DFT results

monoclinic CsNaGe₂F₆ [Pm] by PBE0-1/3+SOC → calculated smallest direct gap 6.447 eV
weberite strontium pyroantimonate by HSE06 → calculated smallest direct gap 3.768 eV